1. Si(110)/SiO₂/HfO₂ stack, O vacancy (charge 0; 4.8 Å into the amorphous HfO2 from the SiO2/HfO2 interface nearest the channel's upper face; nearest its centre are Hf at 1.9 Å, Hf at 2.1 Å and O at 2.5 Å) in a stack: PBEsol on HSE06 geometries (remark: atoms' shifts narrowly missed their lab check; one small model of the interface) defect-induced Hf 4f BE shift in the initial-state approximation (one atom, 1.9 Å from the defect center) 0.01 eV, defect-induced Hf 4f BE shift in the initial-state approximation (one atom, 2.1 Å from the defect center) -0.13 eV, defect-induced O 1s BE shift in the initial-state approximation (one atom, 2.5 Å from the defect center) 0.29 eV, defect-induced Hf 4f BE shift in the initial-state approximation (one atom, 2.6 Å from the defect center) -0.03 eV, defect-induced O 1s BE shift in the initial-state approximation (one atom, 2.7 Å from the defect center) 0.42 eV, initial-state ΔBE(O 1s) due to the defect (single atom, lower ΔBE of 2 site types 2.8 Å from defect center) 0.01 eV
2. monoclinic HfO₂(010) sandwiched between TiN(001) electrodes with an excess of 7.5 O atoms/nm², interstitial H (2.1 Å into the monoclinic HfO2(010) from the electrode's outer plane; nearest its centre are H at 0.0 Å, O at 1.0 Å and O at 1.7 Å) in a stack: PBEsol on r2SCAN geometries (remark: atoms' shifts narrowly missed their lab check; one small model of the interface) initial-state ΔBE(Hf 4f) due to the defect (single atom, higher ΔBE of 2 site types 3.1 Å from defect center) 0.32 eV, defect-induced Ti 2p BE shift in the initial-state approximation (one atom, 3.1 Å from the defect center) 0.20 eV, defect-induced O 1s BE shift in the initial-state approximation (one atom, 3.2 Å from the defect center) -0.10 eV